beta-Si3N4 in P63/m, #176, Ir interstitial (Ir_i), charge 0, spin 1/2, about C1 symmetry, nucleus: Si with 4 N at 1.72 to 1.74 Å, 3.54 Å from the atom with the most spin by hybrid DFT (HSE06) -> local spin population from Voronoi analysis 0.008 electrons, PAW-sphere p spin population of the atom 0.002 electrons, Nd↑ − Nd↓ in the atom's PAW sphere 0.003 electrons
amorphous In-Ga-Zn-O (In:Ga:Zn = 1:3:6), Zn atom (bonded to 4 O; 2.98 Å from the defect) (the lower in coupling of 2 such) at interstitial H (charge -1; as H on metal; nearest metals In at 1.8 Å, Zn at 1.9 Å, Zn at 2.5 Å, Zn at 3.0 Å and Zn at 3.0 Å) by HSE06 on r2SCAN geometries (remark: such values missed their lab check; a learned potential made the glass; usually not the lowest form at this charge) -> C_Q (e²qQ/h) of ⁶⁷Zn -19.2 MHz
compacted SiO2 glass, reaction Si-O + NH3 → Si-NH2 + H-O of one molecule with one Si-O bond, site selected as typical, Si–O distance 1.62 Å, first shell of 4 O for the attacked Si and 2 Si for the leaving O, Si–O–Si = 137° by r2SCAN+rVV10 (remark: this method missed its lab check on reaction energies; the glass is a bond-switching model; other bonds change too; the attacked bond doesn't fully break) -> reaction energy relative to the gas-phase molecule and the pristine glass (negative = exothermic) 1.42 eV
Si(110), with one H on each top Si atom, ordered monolayer of the alkene C12H7F17 (Si-H* + R-CH=CH2 → Si-CH2CH2R*, R = 1H,1H,2H,2H-perfluorodecyl), 2.39 molecules per nm², 1 per cell by r2SCAN+rVV10 on rev-vdW-DF2 geometries (remark: not checked against measurements) -> reaction energy per molecule relative to the uncoated surface and gas-phase molecules (negative = favorable) -2.23 eV
activated complex for fluorine diffusion into the (111) face of molybdenum, between the most favorable site in the first 2.15 Å below the surface and the most favorable one 2.15–4.3 Å down, 1.9 F atoms/nm² by rev-vdW-DF2 -> max. host atom displacement 0.48 angstrom, lattice distortion energy of the host 2.30 eV
amorphous InZnO_x (In/Zn = 1/3), O atom (neighbours Zn at 1.88 Å (which has 4 O), Zn at 1.94 Å (4 O), Zn at 1.97 Å (4 O), Zn at 1.99 Å (4 O)), defect-free quenched configuration #6, spectral broadening 1 eV, measured ZnO peak used as the energy calibration standard by r2SCAN with half a core hole (remark: not checked against measurements; a learned potential made the glass) -> absorption cross-section at the only O K-edge peak 1.53 Mb
monoclinic ZrO2 in P21/c, #14, Ir substituting for Zr (Ir_Zr), M_tot = 0 μ_B at q = -1, M_tot = 1 μ_B at q = -2 by hybrid DFT (HSE06) (remark: one charge is never the lowest (negative U)) -> (−1/−2) double acceptor level above the valence band 4.50 eV, (−1/−2) double acceptor level below the conduction band 0.79 eV
Cu in Fm-3m, #225, randomly placed S atoms on Cu sites, concentration of 12.0 per 100 host sites by DFT (PBEsol) -> typical S–S nearest-neighbor distance 3.09 angstrom, typical nearest-neighbor distance from S to Cu 2.31 angstrom, typical Cu–Cu nearest-neighbor distance 2.49 angstrom
a Ge vacancy near the interface of GeO2 on Ge(001), 3.5 Å into the Ge from interface 1, at a site bonded to 4 Ge by HISS (remark: one site in one model; one charge is only metastable; the same calculation in HSE06 missed its lab check) -> ε(-3/-4) − E_VBM, Ge 1.30 eV
cyclo[C(CCH2)CHCHCHCH] adsorbed on Co/Si-terminated CoSi2(110) by rev-vdW-DF2 -> shortest adsorbate-to-substrate C–Co bond distance 2.06 angstrom, shortest adsorbate-to-substrate C–Si bond distance 1.88 angstrom, length of the longest C-C bond within the adsorbed species 1.52 angstrom
O vacancy near the interface of amorphous HfO2 on single-layer WS2, at a depth of 6.1 Å in amorphous HfO2 from interface 2, 3-fold coordinated by Hf by r2SCAN+rVV10 (remark: one site in one model; one charge is only metastable; a nearby site is lower; a lower state of another sort isn't counted; not converged with the cell's size; a lower structure may be missing; the same calculation in HSE06 missed its lab check) -> defect level (+2/+1) above the valence band edge of monolayer WS2 2.92 eV, defect level (+2/0) above the valence band edge of monolayer WS2 2.65 eV
a-Hf2Si2O5N2, reaction Si-O + H2 → Si-H + H-O of one molecule with one Si-O bond, attack on Si bonded to 1 O and 3 N, cleaving one typical 1.63 Å bond to O that bridges 2 Si at 132° by r2SCAN+rVV10 (remark: a learned potential made the glass; the attacked bond doesn't fully break) -> zero-point energy correction to the reaction energy (relative to the free gas and the empty glass) 0.26 eV
gaseous Si(NMe2)(OH), name: (dimethylamido)(hydroxo)silicon by binary-encounter-Bethe (BEB) theory on G0W0 levels//ωB97X-D3(BJ) (remark: not checked against measurements) -> electron-impact total ionization cross section (TICS) at 70 eV 13.8 Å², electron-impact total ionization cross section (TICS) at 100 eV 13.4 Å², electron-impact total ionization cross section (TICS) at 200 eV 10.6 Å², electron-impact total ionization cross section (TICS) at 500 eV 6.23 Å², electron-impact total ionization cross section (TICS) at 1000 eV 3.77 Å²
the aqueous cleavage of the Si-N bond of Si(OH)F2-NHSiH3 (a cluster model of silicon nitride) by two HF, 3 further explicit waters, etchant at 1 mol/L, its parts already together, associative path by r2SCAN-D4/SMD//B3LYP-D4 (remark: this method missed its lab check) -> ΔG(separated reactants → reactant complex) at 25 °C 22.2 kJ mol⁻¹, ΔG‡(TS1) vs. separated reactants (Si–F formation + H transfer, 25 °C) 34.0 kJ mol⁻¹, ΔG for forming the first intermediate, an adduct, from the separate reactants at 25 °C 5.4 kJ mol⁻¹, Gibbs energy ΔG of transition state 2 (transfer of hydrogen) relative to the infinitely separated reactants at 25 °C 1.9 kJ mol⁻¹, Gibbs free energy change from the separated reactants to the second intermediate, an adduct, at 25 °C -14.9 kJ mol⁻¹, ΔG(separated reactants → product complex) at 25 °C -68.2 kJ mol⁻¹
Si3H8* + F* → SiH3SiH2SiH2* + HF* step on Si-terminated MoSi2(112) (tetragonal phase) at 14.5 nm⁻² F precoverage, slab cell with a surface area of 1.24 nm² by harmonic transition-state theory on RPBE//rev-vdW-DF2 (remark: the surface itself rearranges; an adsorbed state may be short-lived; the layer rearranges into a higher form than its reference, and a lower one may exist; the layer has a lower arrangement that the search missed; the barrier may be far too high, as the path may not begin at the reactant's lowest pose; may include a further rebuilding of the surface) -> log10 of the reverse rate constant in s⁻¹ at 300 °C, per site at unit coverages -5.2
amorphous In-Ga-Zn-O (In:Ga:Zn = 3:1:1), O atom (bonded to 3 In and 1 Zn; 2.97 Å from the defect) at an O vacancy holding two H (charge +2; as one H on metal and a hydroxyl; the missing O was bonded to 2 In and 1 Ga; nearest metals Ga at 1.7 Å, In at 2.3 Å, In at 2.9 Å, In at 3.3 Å and Zn at 3.4 Å) by HSE06 on r2SCAN geometries (remark: such values missed their lab check; a learned potential made the glass; includes a lasting rearrangement of the glass) -> oxygen-17 quadrupolar coupling C_Q -4.26 MHz
low-density non-crystalline InGaZnO4 (mass density 5.53 g/cm³), O atom (neighbours Ga at 1.83 Å (which has 4 O), Zn at 1.98 Å (4 O), In at 2.16 Å (5 O), Zn at 2.49 Å (5 O)), defect-free quenched configuration #6, spectral broadening 1 eV, measured ZnO peak used as the energy calibration standard by r2SCAN with half a core hole (remark: not checked against measurements; a learned potential made the glass) -> X-ray absorption cross-section σ at O K-edge peak 1 of 2 1.14 Mb, X-ray absorption cross-section σ at the 2nd of 2 O K-edge peaks 0.92 Mb
H-covered Ru(0001) (θ = 1 ML, fcc sites), N atom (in C8H22N2Si; bonded to H, C and Si) of reacted SiH2(NHtBu)2 (turned into C8H23N2Si (with H from the slab, on Ru)), coverage 0.63 × 10¹⁴ cm⁻² by RPBE ΔSCF on r2SCAN+rVV10 geometries (remark: not checked against measurements; other products may be lower) -> core-level N 1s binding-energy shift (relative to N bonded to H, C and Si in gaseous SiH2(NHtBu)2, after adding the adsorbate-free surface's work function) -0.15 eV
(111)-oriented germanium in which every top surface atom carries one H atom, etch step (*Ge)2Ge(OH)2 + H2O(g) + H2O(g) → (*Ge)Ge(OH)3 + *GeH + H2O(g) (H2O breaking the Ge-Ge back bond, with a second H2O as the proton's relay; once the site has reacted with 1 H2O), A_cell = 1.25 nm² by HSE06-D3(BJ)//r2SCAN+rVV10 (remark: not checked against measurements) -> energy of co-adsorption of both molecules prior to reaction (exothermic negative) -0.96 eV, ΔE_rxn with reactants and products at infinite separation 0.39 eV, energy of reaction for the most favourable site examined, with reactants and products at infinite separation 0.31 eV, ΔE (separated reactants → adsorbed products) 0.00 eV, desorption energy of the gas-phase product 0.39 eV
AlN (wurtzite), Y content 8.33% of cation sites, ε = -3% (biaxial), (0001) film, Al44Y4N48 SQS supercell, collective wurtzite-to-wurtzite inversion via the layered-hexagonal geometry by DFT (PBEsol) -> spontaneous polarisation along c, taken as half the switched charge 141.8 μC/cm²
wurtzite AlN in P63mc, #186, Mg-vacancy pair (Mg_Al–V_N), charge +1, spin 1/2, about Cs symmetry, nucleus: Al with 3 N at 1.83 to 1.85 Å, with the most spin, mean of 2 alike by PBEsol on HSE06 geometries (remark: the isotropic part lacks core polarization) -> isotropic component of the aluminum-27 hyperfine interaction 70.8 MHz, ²⁷Al anisotropic hyperfine constant b (A∥ = a + 2b) 13.2 MHz
amorphous Ga2O3, O atom (bonded to 3 Ga; 2.69 Å from the defect) (the lower in shift of 2 such) at an O vacancy holding one H (charge +1; as H on metal; the missing O was bonded to 3 Ga; nearest metals Ga at 2.0 Å, Ga at 2.0 Å, Ga at 2.2 Å, Ga at 3.1 Å and Ga at 3.3 Å) by DFT (r2SCAN) (remark: not checked against measurements; a learned potential made the glass; without the cell's charged background, about 0.2 eV higher per unit of positive charge; with the core hole its sign may differ) -> O 1s binding energy shift without final-state effects, relative to the O average in the defect-free film 0.08 eV, O 1s binding energy shift in the initial-state approximation, relative to the same atom without the defect 0.32 eV
gaseous InMe3, name: trimethylindium (TMIn) by G0W0@ωB97X-D3(BJ)//ωB97X-D3(BJ) -> binding energy of occupied level 1 counted down from the HOMO, degenerate levels counted once 9.2 eV
Ga interstitial near the amorphous Al2O3/amorphous InGa3Zn2O8 interface, 6.8 Å into the amorphous InGa3Zn2O8 from interface 1, bonded to 4 O at charge +3, bonded to 1 In + 3 O at charge +1 by HISS (remark: one site in one model; one charge is only metastable; includes a wider rearrangement of the stack; not converged with the cell's size; the same calculation in HSE06 missed its lab check) -> ε(+3/+2) − E_VBM, a-InGa3Zn2O8 4.99 eV
Si-H bond of Si(OSiH3)2(SiH3)-H, a model cluster for native silicon oxide, oxidized by aqueous H2O2 with added HF, multi-step oxidation pathway, 3 extra explicit waters, 1 mol L⁻¹ pre-associated etchant by ωB97M-V/SMD//B3LYP-D4 (remark: this method missed its lab check; in ωB97M-V/SMD it lies below a neighboring minimum, so is no barrier from that side) -> ΔG‡(TS1) vs. separated reactants (Si–O formation + H transfer, 25 °C) 63.5 kJ mol⁻¹
amorphous InGaO_x (In/Ga = 1/1), In atom (bonded to 6 O at 2.12 to 2.33 Å), pristine, quenched model 6 by r2SCAN with semicore states (remark: such values missed their lab check, which had only other elements; a learned potential made the glass; the sign means little, as η is near 1) -> ¹¹⁵In NMR quadrupolar coupling parameter C_Q 165 MHz
near-interfacial oxygen vacancy in the Al2O3/GaN(0001) system, 2.7 Å deep in a-Al2O3 on Ga-face GaN (0001), interface 1 by TASK (remark: one site in one model; one charge is only metastable; includes a wider rearrangement of the stack; the carrier is trapped on other atoms nearby; a lower structure may be missing; the same calculation in HSE06 missed its lab check) -> E(+2/+1) − EV, with EV of GaN 3.45 eV
α-Al2O3 in R-3c, C on Al's site next to Zr on Al's site, charge +2, atom: O with 1 C at 1.30 Å and 1 Al at 2.01 Å, 1.3 Å from the defect by PBEsol ΔSCF on r2SCAN geometries (remark: such values missed their lab check) -> O 1s core-level shift relative to the perfect crystal 3.00 eV
shorted capacitor of tetragonal (P42/nmc) ZrO2 (100) between RuAl(110) electrodes, 8 cation planes thick, clamped to the polar phase's lattice, pseudocubic indices, fourfold axis in the plane along the polar phase's long axis, CsCl-type RuAl strained to fit the film, abrupt single-domain model by PBEsol on r2SCAN+rVV10 geometries (remark: the same calculation in HSE06 missed its lab check) -> Schottky barrier for electrons, averaged over the two electrodes 0.91 eV, ΦBp (mean of top and bottom interfaces) 3.12 eV
reaction AlH2(dmap)* → AlH(dmap)* + H* on Al-terminated NiAl(100), dmap: 1-dimethylamino-2-propoxide by r2SCAN+rVV10//rev-vdW-DF2 (remark: this method puts whole depositions too far uphill) -> reaction energy for separately adsorbed reactants and products 0.24 eV
t-HfO2, Co substituting for Hf (Co_Hf), using elemental reference phases for the atomic chemical potentials by rev-vdW-DF2 with HSE06 band edges (remark: not checked against measurements) -> E_form (EF at midgap) 7.75 eV, defect charge state q (EF at midgap) -2 e
zinc-blende InP in F-43m, C on P's site next to O on P's site, charge 0, Cs symmetry by PBEsol at r2SCAN's lattice (remark: the structure may be metastable in r2SCAN) -> C–In separation averaged over 3 neighbours of the defect's carbon atom (64-site supercell, single-k-point sampling) 2.212 angstrom, O–In separation averaged over 3 neighbours of the defect's oxygen atom (64-site supercell, single-k-point sampling) 2.212 angstrom